First-principles data

a single Ti adatom on W(110) under 1.5% of biaxial tension; r2SCAN+rVV10; nearest-neighbor W distance at the saddle point of the minimum-barrier hop: 2.52 angstrom; transition-state height above the clean surface's topmost atom, for the lowest-barrier hop: 2.03 angstrom; Bader charge at the transition state for the most favourable hop: 0.82 e; Hirshfeld spin moment (absolute value) of the diffusing adatom at the top of the lowest hopping barrier: 1.29 μB